With DFT-PBE, we obtain for Li3CuB4C4 (#10) ([001] axis strained uniaxially by -1.5%) an energy relative to the unstrained cell of 0.524 meV/atom and a uniaxial stress, positive in tension of -1.195 GPa. Calculations on BaCaTi2O6 (#225) with DFT-PBEsol yield a volume of 12.1 Å³/atom.